Calculated properties

When conduction electrons in monoclinic Cl1 Ho1 O4 W1 in C2/m is calculated with r2SCAN+SOC, the S at carrier concentration 1e+18 cm⁻³ and T = 600 K is -624 μV/K, the S at carrier concentration 1e+19 cm⁻³ and T = 600 K is -426 μV/K, the S at carrier concentration 1e+20 cm⁻³ and T = 600 K is -233 μV/K and the S at carrier concentration 1e+21 cm⁻³ and T = 600 K is -75 μV/K.
When conduction electrons in monoclinic O8 S2 Te1 in C2/m is calculated with r2SCAN+SOC, the S at carrier concentration 1e+18 cm⁻³ and T = 600 K is -608 μV/K, the S at carrier concentration 1e+19 cm⁻³ and T = 600 K is -410 μV/K, the S at carrier concentration 1e+20 cm⁻³ and T = 600 K is -220 μV/K and the S at carrier concentration 1e+21 cm⁻³ and T = 600 K is -78 μV/K.
When p-type carriers in orthorhombic As1 Cd1 Ge1 P1 in I2₁2₁2₁ is calculated with r2SCAN+SOC (remark: The undoped crystal's own electrons and holes change the coefficient by 10 μV/K or more up to 10¹⁸ per cm³ at 900 K, and the second set's often at heavier doping and lower temperature too. Those values hang on the gap, and on giving electrons and holes the same relaxation time. r2SCAN usually makes a gap too narrow. HSE06 gives these bands a gap of 1.07 eV), the S at carrier concentration 1e+18 cm⁻³ and T = 600 K is 542 μV/K, the S at carrier concentration 1e+19 cm⁻³ and T = 600 K is 352 μV/K, the S at carrier concentration 1e+20 cm⁻³ and T = 600 K is 194 μV/K and the S at carrier concentration 1e+21 cm⁻³ and T = 600 K is 87 μV/K.
When p-type carriers in monoclinic ordered BaSr₁.₅Ca₀.₅MgSi₂O₈ in Pm is calculated with r2SCAN+SOC, the S at carrier concentration 1e+18 cm⁻³ and T = 600 K is 825 μV/K, the S at carrier concentration 1e+19 cm⁻³ and T = 600 K is 626 μV/K, the S at carrier concentration 1e+20 cm⁻³ and T = 600 K is 428 μV/K and the S at carrier concentration 1e+21 cm⁻³ and T = 600 K is 232 μV/K.